Calculated properties

orthorhombic B$_7$Tb$_3$W (No. 63) was studied in r²SCAN, where its shear modulus G equals 153 GPa, its elastic modulus equals 356 GPa, its Poisson's ratio σ equals 0.17, its density equals 9.22 g/cm3, its inverse volume compressibility equals 177 GPa and its universal anisotropy factor A$_U$ equals 0.13.